First-principles data

MgZnSe₂ (space group Cmmm, orthorhombic) | DFT (PBEsol) | formation energy -0.89 eV per atom
ScCuGa2 (space group Cmcm) | DFT (r2SCAN) | formation energy -0.53 eV per atom
ZrTa₂C₃ (space group C2/c, monoclinic) | DFT (PBEsol) | formation energy -0.80 eV per atom
Zr₃TiNb₂Sn₂Pb (space group Amm2, orthorhombic) | PET-OMat-S (machine-learned potential) | formation energy -0.22 eV per atom
ZrSn₃S₄Se₄ (space group C2/m, monoclinic) | r²SCAN+D3(BJ)-ATM | formation energy -0.75 eV per atom
Co₂Sb₂TeS (space group P2₁, monoclinic) | MACE-MPA-0 (machine-learned potential) | formation energy -0.25 eV per atom
Hf₃TaRh₂ (space group P4/mmm, tetragonal) | r²SCAN+SOC (remark: doubtful: it includes the strain energy of another functional's geometry) | formation energy -0.61 eV per atom
Ta₂NbRu (space group Fm3̄m, cubic) | hybrid DFT (HSE06) (remark: doubtful: it includes the strain energy of another functional's geometry) | formation energy -0.36 eV per atom